compound & functional & remark & thermochemical threshold energy at 0 K [eV] \\
\hline
gas-phase dissociative electron attachment e⁻ + HfCl4(OMe2) → HfCl4⁻ + Me2O & B2GP-PLYP-D3(BJ)//ωB97X-D3(BJ) & not checked against measurements & -0.24 \\